At the transition-state theory on rev-vdW-DF2//r2SCAN+rVV10 level, the reaction O-H* + Ru(acac)3 → O-Ru(acac)2* + Hacac (Ru(acac)3 = tris(acetylacetonato)ruthenium) on model ruthenium native oxide, disordered RuO2 on Ru(0001), OH density 3.8 per nm² (1.57 nm² supercell, gas pressure 10 Pa) (remark: not checked against measurements; its electronic state is in doubt; one patch of a glass that a learned potential made) shows a Arrhenius activation energy of desorption of the gaseous product (250 °C) of 1.08 eV and a log10 of the rate constant of desorption of the gaseous product in s⁻¹ (250 °C) of 8.2.
At the transition-state theory on rev-vdW-DF2//r2SCAN+rVV10 level, the reaction [C4H9S]* + Ru(EtCp)(dmpd) → dmpd* + [C4H9S]Ru(EtCp) (Ru(EtCp)(dmpd) = (2,4-dimethylpentadienyl)(ethylcyclopentadienyl)ruthenium) at a full inhibitor layer of butanethiol (bound by BuSH → C4H9S* + ½ H2; 6.1 per nm²) on clean Cu(111) surface (1.48 nm² supercell, gas pressure 10 Pa) (remark: not checked against measurements; a surface atom is drawn up, over an unknown barrier; an inhibitor lifts off the surface, over an unknown barrier; from a constrained structure, not a true saddle; its electronic state is in doubt; the final products' energy is unknown; with estimated vibrations) shows a log10 of the net rate per site in s⁻¹, ignoring competing reactions (150 °C) of -51.9, a log10 of the net rate per site in s⁻¹, ignoring competing reactions (250 °C) of -42.2 and a log10 of the net rate per site in s⁻¹, ignoring competing reactions (350 °C) of -35.6.